Simulation summary

formula & space group & system & method & remark & dρ_0/dc (c → 0) [μΩ cm per at.%] \\
\hline
cobalt monosilicide & P2$_1$3, #198 & In incorporated on the Si sublattice ($\mathrm{In_{Si}}$) & LAK + defect scattering theory & not checked against measurements; only the initial slope, as a whole at.% may add far less & 266 \\